gas-phase abstraction Pt(MeCp)(CH3)3 + Cl → Pt(cyclo[C(CH2)CHCHCHCH])(CH3)3 + HCl; ωB97X-D3(BJ); 298 K reaction entropy at 1 bar 23.4 J/(mol K)
oxidative addition [Ir(Me-amd)(CO)] + HI → [IrH(Me-amd)I(CO)] in the gas phase, Me-amd: N,N'-dimethylacetamidinate; ωB97X-D3(BJ); 298 K reaction entropy at 1 bar -156.4 J/(mol K); change in zero-point energy on reaction 11.0 kJ/mol
protolysis of Ti(N(CH3)2)4 by HI in the gas phase, giving Ti(N(CH3)2)3I and HN(CH3)2; ωB97X-D3(BJ); 298 K reaction entropy at 1 bar 13.6 J/(mol K); change in zero-point energy on reaction 19.9 kJ/mol
gas-phase conversion of W(CH3)5(OH) to W(CH3)4(OH)2 via protonolysis by H2O with release of CH4; ωB97X-D3(BJ); 298 K reaction entropy at 1 bar -15.1 J/(mol K); change in zero-point energy on reaction 4.7 kJ/mol
gas-phase conversion of SiHCl3 to SiHCl2SCH3 via protonolysis by CH3SH with release of HCl; ωB97X-D3(BJ); 298 K reaction entropy at 1 bar -14.1 J/(mol K); change in zero-point energy on reaction -3.9 kJ/mol
ligand redistribution AlH(CH3)2(g) + BBr3(g) → AlH(CH3)Br(g) + BBr2CH3(g); ωB97X-D3(BJ); 298 K reaction entropy at 1 bar 10.4 J/(mol K); change in zero-point energy on reaction 5.9 kJ/mol
the gas-phase protolysis Ru(OH)2F3 + H2O → Ru(OH)3F2 + HF; ωB97X-D3(BJ); 298 K reaction entropy at 1 bar -9.1 J/(mol K); change in zero-point energy on reaction -1.3 kJ/mol
protonolysis channel of the gas-phase HfF4 + (CH3)2NNH2 reaction leading to Hf(CH3N(CH3)NH)F3 + HF; ωB97X-D3(BJ); 298 K reaction entropy at 1 bar -21.3 J/(mol K); change in zero-point energy on reaction -8.9 kJ/mol